Computed values

formula; functional; remark; decadic logarithm of an upper limit on the reaction rate constant in cm³ per molecule per second at 100 °C in the high-pressure limit; decadic logarithm of an upper limit on the reaction rate constant in cm³ per molecule per second at 200 °C in the high-pressure limit; decadic logarithm of an upper limit on the reaction rate constant in cm³ per molecule per second at 300 °C in the high-pressure limit; decadic logarithm of an upper limit on the reaction rate constant in cm³ per molecule per second at 400 °C in the high-pressure limit
metathesis reaction TaF5 + Ga(CH3)3 → Ta(CH3)F4 + Ga(CH3)2F in the gas phase; collision-limit rate theory on ωB97M-V//ωB97X-D3(BJ); "not checked against measurements; no saddle was found, and the real rate may be far lower"; -13.3; -12.2; -11.5; -11.0